compound; symmetry; system; functional; result; expt.
Ga4BN4As; R3m; -; r2SCAN+rVV10; electronic DOS in a window of about ±0.2 eV centered on the Fermi energy 0.102 states/eV per atom; -
LaCoAs2; P4/nmm; -; PBEsol+DMFT; calculated VBM–CBM gap 0.00 eV; -
rhombohedral BaTiO3; -; -; GGA-PBEsol; formation energy per atom -3.23 eV atom⁻¹; BaTiO3 (P4mm): formation enthalpy = -1659.8 kJ/mol (298 K)
Pb2CdSn2S5; R-3m; (0001)-plane biaxial strain: +1%; HSE06; average volume per atom 24.7 Å^3/atom; -